Relaxed structures from a DFT study of an O vacancy near the interface of HfO2/SiO2 on Si(001) (model 2)

They can include metastable forms and reference structures, such as a clean host or a free molecule. Learned potentials proposed many of the starting structures, and made any amorphous part.

A periodic cell (H8Hf66O259Si244, charge +1, net moment 1 μB), relaxed in HSE06:
577
Lattice="10.8885 10.8885 0 -10.8885 10.8885 0 -0.2638 -0.329 39.0348" pbc="T T T"
O -2.935 7.977 0.203
O 7.954 7.979 0.208
O 2.735 8.064 0.274
O 2.732 18.955 0.274
O -8.219 13.458 0.37
O 2.674 13.461 0.363
Si 1.648 6.893 0.621
Si -1.87 9.168 0.572
Si 9.02 9.171 0.571
Si 1.646 17.782 0.619
Si -4.051 6.876 0.677
Si 6.842 6.877 0.688
Si 1.583 12.31 0.739
Si -3.532 12.509 0.659
Si 7.36 12.513 0.66
Si -1.917 14.321 0.746
Si -1.913 3.433 0.751
Si -7.05 9.183 0.751
Si 3.841 9.182 0.752
Si -9.306 12.307 0.757
Si -7.141 14.594 0.821
Si 3.751 14.596 0.812
Si -0.117 8.019 1.755
Si -0.117 18.908 1.755
Si -2.864 5.237 1.92
Si -5.422 13.401 1.873
Si 5.467 13.403 1.87
Si -2.862 16.123 1.924
Si -0.114 2.524 1.978
Si 2.669 10.721 2.046
Si -0.113 13.412 1.968
Si 2.616 5.306 2.084
Si -5.524 8.023 2.085
Si 5.365 8.024 2.09
Si -8.216 10.718 2.056
Si -2.799 10.75 2.054
Si 8.09 10.751 2.053
Si 2.618 16.195 2.078
Si -1.427 6.629 3.208
Si -1.426 17.518 3.209
Si 1.215 9.337 3.268
Si -6.793 12.081 3.32
Si 4.094 12.081 3.315
Si -4.195 14.802 3.33
Si 1.207 14.823 3.348
Si 6.693 14.802 3.329
Si 1.214 20.223 3.272
Si 1.206 3.936 3.355
Si 4.022 6.623 3.413
Si -4.194 9.423 3.402
Si 6.696 9.425 3.405
Si -1.368 12.027 3.393
Si 9.518 12.026 3.397
Si 4.021 17.51 3.409
Si -2.777 7.993 4.633
Si -8.223 13.453 4.64
Si 2.665 13.454 4.635
Si -2.776 18.881 4.633
Si -0.131 5.306 4.686
Si 2.6 8.006 4.665
Si -0.049 10.669 4.734
Si -2.792 13.435 4.662
Si 8.095 13.436 4.663
Si -5.525 16.132 4.736
Si 5.363 16.133 4.734
Si -0.128 16.192 4.684
Si 2.601 18.892 4.666
Si -0.049 21.557 4.737
Si -5.541 10.743 4.769
Si 5.346 10.745 4.767
Si -1.464 3.919 6.04
Si -4.142 6.635 6.02
Si 1.262 6.641 6.034
Si -9.562 12.072 6.02
Si 1.327 12.072 6.018
Si -1.462 14.807 6.038
Si -4.142 17.524 6.02
Si 1.263 17.527 6.034
Si -1.442 9.329 6.057
Si -6.93 9.354 6.052
Si 3.958 9.355 6.052
Si -4.146 12.103 6.062
Si 6.74 12.104 6.062
Si -6.901 14.792 6.07
Si 3.987 14.791 6.068
Si -1.443 20.216 6.059
Si -0.061 2.546 7.36
Si -2.812 5.279 7.404
Si 2.623 5.286 7.4
Si -5.536 7.981 7.374
Si -0.08 7.98 7.417
Si 5.352 7.982 7.373
Si -8.254 10.72 7.424
Si -2.805 10.714 7.401
Si 2.634 10.721 7.423
Si 8.082 10.714 7.4
Si -0.06 13.435 7.359
Si -5.509 13.451 7.421
Si 5.378 13.452 7.421
Si -2.811 16.167 7.403
Si 2.623 16.172 7.4
Si -0.08 18.867 7.417
Si 1.272 3.911 8.743
Si -4.174 9.334 8.736
Si 6.714 9.335 8.736
Si -6.869 12.073 8.749
Si -1.429 12.086 8.732
Si 4.019 12.073 8.749
Si 9.458 12.086 8.732
Si 1.273 14.799 8.743
Si -1.448 6.623 8.761
Si 3.992 6.639 8.764
Si 1.269 9.351 8.774
Si -4.156 14.823 8.785
Si 6.731 14.824 8.785
Si -1.448 17.511 8.761
Si 3.993 17.527 8.764
Si 1.269 20.238 8.774
Si -0.103 5.253 10.109
Si -2.813 7.981 10.11
Si 2.64 8.006 10.146
Si -5.523 10.696 10.09
Si -0.129 10.69 10.105
Si 5.364 10.696 10.09
Si -8.226 13.449 10.078
Si 2.663 13.449 10.079
Si -2.746 13.472 10.118
Si 8.141 13.472 10.118
Si -0.103 16.141 10.109
Si -5.536 16.175 10.134
Si 5.352 16.174 10.135
Si -2.813 18.87 10.11
Si 2.64 18.893 10.146
Si -0.13 21.578 10.104
Si -9.623 12.075 11.358
Si -4.123 12.059 11.378
Si 1.266 12.075 11.361
Si 6.765 12.06 11.379
Si -4.159 6.637 11.491
Si 1.231 6.621 11.451
Si -1.49 9.338 11.503
Si -6.867 9.373 11.501
Si 4.021 9.374 11.502
Si -6.874 14.786 11.478
Si 4.014 14.785 11.48
Si -4.159 17.526 11.49
Si 1.231 17.509 11.451
Si -1.491 20.226 11.502
Si -1.413 3.939 11.556
Si -1.412 14.828 11.557
Si 0.024 2.514 12.807
Si 2.603 5.27 12.783
Si -2.855 10.742 12.833
Si 8.033 10.742 12.834
Si -8.304 10.773 12.753
Si 2.585 10.772 12.755
Si -5.441 13.382 12.752
Si 0.025 13.404 12.809
Si 5.448 13.382 12.754
Si 2.603 16.158 12.784
Si -0.147 18.83 12.85
Si -2.84 5.294 12.916
Si -0.146 7.942 12.85
Si -5.465 8.032 12.863
Si 5.423 8.031 12.863
Si -2.84 16.183 12.916
Si 4.006 6.622 14.084
Si 1.261 9.357 14.084
Si -6.917 12.136 14.075
Si -1.395 12.067 14.106
Si 3.972 12.136 14.077
Si 9.493 12.067 14.107
Si 4.007 17.511 14.082
Si 1.26 20.247 14.08
Si 1.38 3.845 14.225
Si -4.156 14.698 14.225
Si 1.38 14.735 14.228
Si 6.733 14.699 14.227
Si -1.542 6.688 14.344
Si -4.223 9.478 14.31
Si 6.665 9.477 14.309
Si -1.544 17.577 14.344
Si -5.925 15.78 15.301
Si 4.964 15.782 15.302
Si -0.35 4.928 15.367
Si -8.078 8.169 15.351
Si 2.811 8.168 15.356
Si -0.237 10.535 15.428
Si -7.492 13.999 15.409
Si 3.397 13.999 15.411
Si -0.351 15.817 15.369
Si -0.237 21.423 15.427
Si -2.506 2.658 15.534
Si -6.012 10.538 15.525
Si 4.877 10.537 15.526
Si -2.506 13.546 15.53
Si -2.602 8.459 15.683
Si 8.285 8.46 15.684
O -1.461 3.856 15.896
O -7.017 9.295 15.888
O 3.873 9.295 15.89
O -1.463 14.744 15.894
O -1.355 9.466 16.002
O -1.355 20.355 16.003
O 2.096 7.464 16.639
H -10.475 11.169 16.606
H 0.412 11.169 16.608
O 2.092 18.353 16.63
H 5.268 5.243 16.718
O 0.424 5.356 16.714
H 5.269 16.135 16.718
O 0.412 16.249 16.721
O -2.834 12.78 16.935
O 8.053 12.784 16.939
O -5.829 11.281 16.976
O 5.063 11.28 16.977
O -7.09 13.593 16.981
O 3.803 13.593 16.982
O -3.31 8.316 17.178
O 7.577 8.321 17.18
Si 1.183 6.485 17.514
Si 1.179 17.38 17.511
Si -6.237 12.565 17.889
Si 4.652 12.562 17.89
O 0.027 7.381 18.2
O 0.03 18.283 18.198
Si -3.278 12.34 18.427
Si 7.611 12.343 18.433
O 2.109 5.633 18.542
O -3.3 10.702 18.506
O 7.592 10.705 18.513
O 2.112 16.53 18.536
Si -3.31 9.093 18.603
Si 7.575 9.095 18.607
O -4.802 12.939 18.59
O 6.084 12.937 18.595
O -6.982 7.412 19.075
O 3.908 7.395 19.08
O -7.293 12.371 19.136
O 3.588 12.361 19.129
O -6.757 9.944 19.394
O 4.111 9.93 19.388
O -2.241 2.028 19.549
O -4.57 8.546 19.499
O -2.018 8.571 19.453
O 6.311 8.551 19.499
O -2.243 12.91 19.544
O -2.026 19.454 19.46
Si -0.543 7.9 19.598
Si -0.542 18.796 19.598
Si 3.062 6.166 19.711
Si 3.064 17.068 19.703
Si -6.142 8.538 19.866
Si 4.738 8.531 19.865
Si -7.255 11.214 20.227
Si 3.623 11.204 20.221
O 4.151 5.132 20.265
O 0.56 8.781 20.314
O 4.153 16.035 20.258
O 0.556 19.681 20.316
O -0.912 6.591 20.55
O -0.908 17.483 20.544
O -0.408 3.782 20.594
O -0.414 14.665 20.582
O -4.129 5.802 20.75
O -4.129 16.686 20.749
Si -1.238 2.38 20.803
Si -1.242 13.264 20.799
O 2.019 6.565 20.919
O 2.021 17.467 20.909
O -0.157 1.134 20.991
O -8.659 10.775 20.961
O 2.223 10.767 20.963
O -0.163 12.017 20.992
Si -5.48 15.985 21.277
Si 5.406 15.994 21.274
O -6.647 8.368 21.419
O 4.233 8.362 21.419
O 4.594 11.553 21.448
O -6.295 11.559 21.465
Hf -2.639 6.722 21.645
Hf -2.639 17.616 21.635
Hf 1.957 8.506 21.72
O -5.303 14.442 21.677
O 5.58 14.448 21.668
Hf 1.965 19.401 21.712
Hf 0.235 5.245 21.82
O -3.89 10.483 21.789
O 7.001 10.487 21.791
Hf 0.229 16.129 21.808
Si -9.874 11.433 21.922
Si 1.007 11.424 21.924
O -2.096 2.423 22.188
O -2.104 13.309 22.183
O -1.8 8.657 22.295
O -1.801 19.559 22.296
Si -5.219 11.103 22.535
Si 5.663 11.1 22.527
O -4.085 7.939 22.625
O 6.8 7.939 22.611
Si -3.221 9.337 22.726
Si 7.661 9.336 22.726
O -10.2 10.022 22.709
O 0.679 10.013 22.71
O -1.723 16.346 22.746
O -1.724 5.453 22.758
O -5.818 5.739 22.794
O 5.071 5.734 22.794
O 1.639 1.599 22.929
O 1.636 12.479 22.927
O 0.568 7.348 22.989
O 0.576 18.245 22.978
O -0.021 3.763 23.116
O -0.028 14.643 23.099
O 2.026 15.908 23.127
O 2.03 5.02 23.152
O -7.976 8.183 23.52
O 2.907 8.177 23.526
O -4.86 12.372 23.493
O 6.02 12.372 23.482
Hf -5.975 7.729 23.621
Hf 4.909 7.725 23.612
Hf -5.494 14.446 23.609
Hf 5.392 14.448 23.6
O -5.549 9.963 23.67
O 5.324 9.96 23.655
Hf -1.79 3.326 23.916
Hf -1.792 14.204 23.914
Hf -0.498 8.838 24.037
Hf -0.485 19.729 24.024
Hf 1.604 3.19 24.14
Hf 1.599 14.081 24.122
O -2.868 9.969 24.174
O 7.987 9.955 24.188
O -3.701 3.984 24.271
O -7.212 13.724 24.334
O 3.673 13.73 24.317
O -3.7 14.868 24.279
Hf 1.966 6.556 24.481
Hf 1.965 17.443 24.462
O -1.92 7.698 25.002
O -1.912 18.588 24.961
O -0.145 2.411 25.222
O 3.826 6.557 25.182
Hf 6.647 11.298 25.249
O -0.145 13.297 25.208
O 3.821 17.451 25.18
O -4.746 7.534 25.282
O 6.148 7.525 25.261
Hf -4.231 11.288 25.256
O -2.634 12.743 25.272
O 8.253 12.749 25.27
O 0.676 5.231 25.424
O 0.037 10.237 25.439
O 0.662 16.121 25.377
O 0.027 21.13 25.442
O 0.662 7.824 25.625
O 0.672 18.718 25.616
O -1.793 4.486 25.91
O -5.664 15.275 25.869
O 5.22 15.286 25.86
O -1.791 15.371 25.907
O 2.027 14.209 26.142
Hf -0.909 17.225 26.128
O 2.029 3.299 26.166
Hf -0.904 6.334 26.156
O -5.066 12.858 26.179
O 5.816 12.873 26.162
Hf -1.101 0.838 26.302
Hf -1.09 11.724 26.3
Hf -3.721 3.612 26.386
Hf -3.346 8.57 26.411
Hf 7.549 8.579 26.369
O 5.676 10.061 26.446
Hf -6.96 13.664 26.424
Hf 3.919 13.669 26.409
Hf -3.713 14.493 26.399
O -5.198 10.051 26.465
O -2.688 10.505 26.587
O 8.188 10.519 26.587
Hf 5.196 6.319 26.748
Hf -5.713 6.322 26.756
Hf 0.216 3.692 27.041
Hf 0.214 14.597 27.021
O -7.81 8.842 27.234
O 3.082 8.824 27.226
Hf -9.713 9.409 27.151
Hf 1.174 9.416 27.161
O -7.539 11.903 27.306
O 3.349 11.902 27.279
O -4.041 5.243 27.526
O -1.875 7.578 27.511
O -4.033 16.128 27.53
O -1.887 18.483 27.46
O -1.15 2.31 27.707
O -1.154 13.212 27.689
O -4.56 7.778 27.824
O 6.33 7.794 27.796
O 0.056 0.05 27.907
O -0.243 5.505 27.917
O 0.073 10.951 27.893
O -0.206 16.428 27.875
Hf -6.407 10.159 28.148
Hf 4.477 10.171 28.127
O 3.848 6.246 28.244
O 3.827 17.138 28.248
O -3.641 13.7 28.314
O 7.239 13.701 28.3
O -7.027 14.434 28.337
O 3.86 14.444 28.311
O 0.759 7.98 28.477
O 1.106 13.63 28.541
O 0.756 18.889 28.48
O 1.104 2.719 28.574
O -4.415 10.14 29.088
O 6.476 10.162 29.075
O -8.564 10.043 29.247
O 2.325 10.023 29.219
Hf -7.966 12.827 29.193
Hf 2.908 12.839 29.174
Hf -0.943 7.101 29.318
Hf -8.168 7.753 29.287
Hf 2.747 7.762 29.253
Hf -0.958 18.009 29.294
O 4.601 11.753 29.448
Hf -0.345 1.352 29.459
Hf -3.766 4.51 29.494
O -6.274 11.748 29.465
Hf -0.366 12.283 29.456
Hf -3.712 15.395 29.519
O -6.407 8.628 29.626
O 4.488 8.643 29.617
Hf -4.271 12.176 29.586
Hf 6.604 12.179 29.579
O -2.266 11.673 29.675
O 8.632 11.719 29.725
O -2.102 5.517 29.835
Hf -4.457 8.161 29.847
Hf 6.444 8.168 29.816
O -2.021 16.353 29.771
Hf 4.162 4.836 30.014
O -4.978 6.057 29.978
O 5.949 6.065 29.979
Hf 4.115 15.721 30.005
O -2.284 8.429 30.108
O -2.318 19.351 30.062
O 5.624 14.114 30.243
O -5.241 14.117 30.258
O 2.777 6.12 30.54
O -9.345 12.162 30.538
O 1.533 12.162 30.492
O 2.703 16.964 30.528
O 2.893 3.343 30.843
O -0.375 10.515 30.822
O 10.515 10.512 30.83
O 2.892 14.21 30.81
O -0.056 6.21 30.991
O -0.161 17.327 31.007
O 1.739 8.253 31.086
O -0.381 13.741 31.05
O 1.806 19.122 31.116
O -0.298 2.913 31.165
Hf -9.237 10.188 31.217
Hf 1.639 10.24 31.194
O -3.077 3.75 31.336
Hf -2.351 10.328 31.27
Hf 8.519 10.316 31.27
O -3.037 14.685 31.357
O -3.894 12.007 31.526
O 6.942 11.99 31.524
Hf -1.298 4.653 31.561
Hf -1.189 15.608 31.583
O 6.782 9.133 31.677
O -4.087 9.174 31.67
Hf 1.394 13.637 32.037
Hf 1.47 2.669 32.063
O 3.364 10.317 32.12
O -7.499 10.371 32.103
O -5.91 15.679 32.129
O 4.949 15.671 32.13
Hf 1.568 6.618 32.214
Hf -4.748 13.786 32.315
Hf 6.059 13.754 32.307
Hf 1.541 17.424 32.279
O 0.793 15.482 32.499
O -5.546 7.471 32.653
O 5.255 7.482 32.721
O 4.572 12.534 32.834
O -6.26 12.557 32.832
O -9.707 11.634 32.947
O 1.161 11.661 32.919
Si -4.696 8.766 33.132
Si 6.161 8.758 33.145
Si -6.148 6.034 33.176
Si 4.707 6.01 33.194
O -2.023 10.348 33.239
O 8.839 10.342 33.233
O -1.81 5.345 33.3
Si 4.172 11.044 33.297
Si -6.673 11.07 33.284
O -1.887 16.256 33.29
O 3.115 6.122 33.358
O 3.173 17.122 33.379
O 0.529 7.502 33.614
O 0.57 18.489 33.618
O -5.516 10.023 33.733
O 5.36 10.032 33.741
O -3.482 8.441 34.161
O 7.381 8.44 34.172
O -4.352 14.209 34.186
O 6.51 14.197 34.16
O 1.614 2.642 34.388
Si 1.678 11.84 34.447
O 1.591 13.53 34.4
O 5.571 5.745 34.517
O -5.254 5.767 34.483
Si -9.171 11.823 34.468
Si -2.335 9.537 34.608
Si 8.531 9.535 34.611
O -7.676 11.277 34.587
O 3.162 11.254 34.586
Si -1.632 5.117 34.882
Si -1.657 16.035 34.861
O -0.656 3.807 35.004
O -0.702 14.712 35.019
Si 0.016 7.613 35.129
Si 0.021 18.535 35.119
Si -4.51 4.523 35.197
O -0.97 8.891 35.217
Si -4.51 15.421 35.22
O -0.987 19.8 35.226
O -0.88 17.261 35.533
Si 0.828 3.566 35.567
O -0.887 6.349 35.577
O 0.752 11.306 35.64
Si 0.794 14.47 35.551
O -3.012 4.908 35.667
O -10.088 11.292 35.662
O -3.028 15.861 35.682
O 1.641 4.906 35.793
O -2.974 10.389 35.84
O 7.895 10.398 35.839
O 1.617 15.808 35.782
O 1.325 7.531 36.112
O 1.313 18.436 36.13
O -5.406 15.132 36.527
O 5.469 15.147 36.497
Si 1.939 6.174 36.781
Si 1.922 17.067 36.775
O 0.754 2.651 36.884
O 0.728 13.559 36.878
Si 0.249 1.111 37.027
O 3.554 6.18 36.956
Si 0.234 12.018 37.015
O 3.54 17.068 36.951
O -1.348 1.06 37.091
O -1.362 11.96 37.113
Si -2.536 10.86 37.322
Si 8.353 10.862 37.316
Si 4.689 5.18 37.575
Si 4.683 16.074 37.56
O -3.763 11.56 38.137
O 7.137 11.575 38.135
O 1.146 5.891 38.176
O -1.898 9.636 38.192
O 8.987 9.639 38.19
O 1.141 16.779 38.177
O -10.023 11.335 38.348
O 0.87 11.346 38.327
H -1.8 3.483 38.398
O -5.119 6.054 38.382
O 5.769 6.051 38.398
H -1.81 14.379 38.395
O 3.936 4.115 38.498
O 3.951 15 38.489
H -6.69 9.45 38.576
H 4.204 9.444 38.575
